compound & space group & system & theory & calculated minimum direct band gap [eV] \\
\hline
tetragonal InGa$_{2}$As$_{2}$Sb(100) & I-4m2, no. 119 & 4.2 Å thick & LDA & 0.875 \\